Calculated properties

bare TiN(100) slab, reaction SiH3(NSi2H6) → SiH2(NSi2H6)* + H* at a full inhibitor layer of butanethiol (bound by BuSH → C4H9S* + ½ H2; 5.6 per nm²), less one molecule per cell,, at a gas pressure of 10 Pa, in a 1.78 nm² simulation cell; transition-state theory on r2SCAN+rVV10 (remark: not checked against measurements; assumes that the H is carried off; its electronic state is in doubt; the reference layer relaxed to a lower form; with estimated vibrations); common logarithm of the net per-site reaction rate in s⁻¹ at 150 °C, competition from other reactions ignored: -16.8; common logarithm of the net per-site reaction rate in s⁻¹ at 250 °C, competition from other reactions ignored: -14.3; common logarithm of the net per-site reaction rate in s⁻¹ at 350 °C, competition from other reactions ignored: -12.5
amorphous HfO<sub>2</sub> with 6.7 OH/nm², reaction C7H18NO3Si* + H* → C7H19NO3Si at a full inhibitor layer of (3-aminopropyl)triethoxysilane (bound by APTES + H* → SiC7H18NO2* + C2H6O; 1.7 per nm²), surface cell area 1.19 nm²; transition-state theory on r2SCAN+rVV10 (remark: this method missed its lab check on layers' densities and losses; one patch of a glass that a learned potential made; the reference surface relaxed to a lower form); log10(k<sub>des</sub>/s⁻¹) of the gaseous product at 250 °C: -4.4
uncovered cubic TaN(100) in a distorted form, HfCl4 adsorbed on a full inhibitor layer of aniline (bound by aniline → C6H6N* + ½ H2; 3.9 per nm²), surface cell area 1.54 nm²; rev-vdW-DF2//r2SCAN+rVV10 (remark: not checked against measurements; its electronic state is in doubt; the ideal slab's distortion is peculiar to this cell); molecular adsorption energy (negative if bound): -0.36 eV
bare (111) face of copper, reaction Ru(tmm)(CO)3 → Ru(CO)3* + tmm* (Ru(tmm)(CO)3 = tricarbonyl(trimethylenemethane)ruthenium) at a full inhibitor layer of p-toluidine (bound by toluidine → C7H8N* + ½ H2; 4.0 per nm²), less one molecule per cell,, surface cell area 1.48 nm²; optB88-vdW//r2SCAN+rVV10 (remark: not checked against measurements; from a constrained structure, not a true saddle; the inhibitors move aside, over an unknown barrier; the top may be a constrained point on the way into the layer); E<sub>TS</sub> relative to the separated reactants: 0.32 eV; transition-state energy relative to the adsorbed state: 1.11 eV; increase in TS energy caused by the inhibitor, relative to the uninhibited surface, each at its best site: 0.42 eV
GaN(0001) with 3/4 ML OH and 1/4 ML H<sub>2</sub>O on the top-layer Ga atoms, bis(ethylcyclopentadienyl)ruthenium adsorbed, surface cell area 1.05 nm²; transition-state theory on ωB97M-V//r2SCAN+rVV10 (remark: not checked against measurements; the polar slab has an unscreened field; the slab has a lower form); Arrhenius desorption activation energy of the intact molecule at 250 °C: 0.76 eV; 150 °C rate constant for desorption as the intact molecule, as log10(k/s⁻¹): 8.5; 250 °C rate constant for desorption as the intact molecule, as log10(k/s⁻¹): 10.3; 350 °C rate constant for desorption as the intact molecule, as log10(k/s⁻¹): 11.4; 450 °C rate constant for desorption as the intact molecule, as log10(k/s⁻¹): 12.3
bare (110) face of tungsten, WOCl4 adsorbed on a full inhibitor layer of butanethiol (bound by BuSH → C4H9S* + ½ H2; 6.1 per nm²), surface cell area 1.48 nm²; rev-vdW-DF2//r2SCAN+rVV10 (remark: not checked against measurements; the adsorbed precursor is ionized, so this holds only at about one per cell); molecular adsorption energy (negative if bound): -1.17 eV
amorphous SiO<sub>2</sub> with 4.1 OH/nm², bis(ethylcyclopentadienyl)ruthenium adsorbed on a full inhibitor layer of (tert-butyl)(dimethylamino)dimethylsilane (bound by SiMe2(tBu)(NMe2) + H* → SiC6H15* + C2H7N; 2.1 per nm²), less one molecule per cell,, surface cell area 1.45 nm²; transition-state theory on HSE06-D3(BJ)//r2SCAN+rVV10 (remark: not checked against measurements; one patch of a glass that a learned potential made; the slab has a lower form; with estimated vibrations); Arrhenius desorption activation energy of the intact molecule at 250 °C: 0.87 eV; 150 °C rate constant for desorption as the intact molecule, as log10(k/s⁻¹): 7.8; 250 °C rate constant for desorption as the intact molecule, as log10(k/s⁻¹): 9.9; 350 °C rate constant for desorption as the intact molecule, as log10(k/s⁻¹): 11.2
β-Si<sub>3</sub>N<sub>4</sub>(0001) functionalized with Si-H (6.0 nm⁻²) and NH (6.0 nm⁻²), reaction N-H* + Ru(dmbd)(CO)3 → N-Ru(CO)3(dmbd·H)* (Ru(dmbd)(CO)3 = tricarbonyl(2,3-dimethylbutadiene)ruthenium), at a gas pressure of 10 Pa, in a 1.50 nm² simulation cell; transition-state theory on rev-vdW-DF2//r2SCAN+rVV10 (remark: this method missed its lab check on sticking probabilities; a lower path may exist; with estimated vibrations); log10 of the rate constant from the adsorbed state in s⁻¹ at 250 °C: -16.7